Simulation summary

Calculations on InBaP (space group P4/nmm, No. 129) with optB88-vdW yield an average DOS within approximately ±0.4 eV of the Fermi level of 0.332 states/eV per atom.
With GGA-PBEsol, we obtain for the (101) facet of IrFe$_{5}$ (space group P4/mmm, No. 123) (8.0 Å slab) an average DOS within approximately ±0.2 eV of the Fermi level of 1.148 states/eV per atom, a spin polarisation of the electronic states near the Fermi level of 1.04 % and a highest spin moment of any atom of 2.910 Bohr magnetons.
Calculations on Al$_{3}$Ir (space group P4$_{2}$/mnm, No. 136) with DFT-LDA yield an average DOS within approximately ±0.4 eV of the Fermi level of 0.161 states/eV per atom.
Calculations on Sr3CaPd4Ag4 (space group Pmm2) with PET-OMat-S (machine-learned potential) yield a volume per atom of 22.0 Å³ per atom.
With r²SCAN, we obtain for NiZr$_{3}$ (space group Cmcm, No. 63) an average DOS within approximately ±0.2 eV of the Fermi level of 1.063 states/eV per atom.
Calculations on NiPdPtFe (space group R3m, No. 160) with PET-OMat-S (machine-learned potential) yield a G$_{H}$ of 76.33 GPa, a Hill-averaged Young's modulus of 197.8 GPa, a stiffness matrix element C11 of 276.1 GPa, a stiffness matrix element C12 of 112.2 GPa, a stiffness matrix element C13 of 91.86 GPa and a stiffness matrix element C33 of 310.7 GPa.
Calculations on a neutral vacancy on the N sublattice (site 2 of 6) in MoW$_{5}$N$_{6}$ (space group P3m1, No. 156) (48-site supercell) with r²SCAN yield an average DOS within approximately ±0.4 eV of the Fermi level of 0.645 states/eV per atom.
With GGA-PBEsol, we obtain for Nb$_{3}$SiN (space group Cmcm, No. 63) an enthalpy of formation of -0.96 eV per atom.
With HSE, we obtain for an Au-for-Cu substitution (next to 4 Cr and 8 Pt) in Cu$_{3}$Pt$_{4}$Cr (space group C2/m, No. 12) (1 out of 12) an average DOS within approximately ±0.4 eV of the Fermi level of 0.353 states/eV per atom, a total spin magnetic moment of the cell of 14.23 Bohr magnetons and a highest spin moment of any atom of 3.306 Bohr magnetons.
With r²SCAN, we obtain for BaO$_{3}$ (space group Aea2, No. 41) a volume per atom of 16.7 Å³ per atom.
With DD-r2SCANH, we obtain for a neutral native I interstitial in PbScIO$_{6}$ (space group P312, No. 149) (27-site supercell) (remark: doubtful) a calculated largest energy gap near the Fermi level of 1.590 eV.
With HSE, we obtain for Zn$_{3}$Mg$_{2}$S$_{3}$O$_{2}$ (space group P1, No. 1) an enthalpy of formation of -1.49 eV per atom.
With r²SCAN, we obtain for the (110) facet of Al$_{3}$CuPd$_{4}$ (space group P4/mmm, No. 123) (6.4 Å slab) an average DOS within approximately ±0.2 eV of the Fermi level of 0.366 states/eV per atom.
With HSE12s, we obtain for the (110) facet of MnCrVTi (space group P4mm, No. 99) (8.2 Å slab) a calculated band gap of 0.00 eV.
With r²SCAN, we obtain for a neutral vacancy on the Ti sublattice (13-fold site) in Ga$_{2}$CoTi$_{6}$ (space group P-62m, No. 189) (27-site supercell) an average nearest-neighbor outward relaxation at the defect site of -0.008 Å and a largest displacement of a host atom of 0.150 Å.
With r²SCAN, we obtain for In$_{4}$AuTi$_{5}$ (space group P4/mmm, No. 123) a lattice constant a of 2.968 Å and a c-axis lattice parameter of 20.96 Å.